Simulation summary

- MgScGaO4 [Imma]: HSE06 hybrid DFT computed lowest direct band-gap energy E_dir 4.782 eV
- KHBr2 [R-3m], -1.2% uniaxial strain along [1-100]: DFT-LDA computed lowest direct band-gap energy E_dir 4.285 eV
- chalcostibite copper antimony disulfide, (100) plane strained biaxially by +2.4%, remaining dimensions unchanged: HSE06 hybrid DFT computed lowest direct band-gap energy E_dir 1.333 eV [measured: unstrained CuSbS2 (Pnma): smallest direct gap = 1.6 eV (300 K, optical absorption)]
- SbP3O4F4 [P1, triclinic]: DD-PBE0+SOC computed lowest direct band-gap energy E_dir 5.670 eV